Task: estimate the DFT-PBEsol result for triclinic AgIn2NaSe3Te (P1) (remark: doubtful).
Answer: static dielectric constant 11.5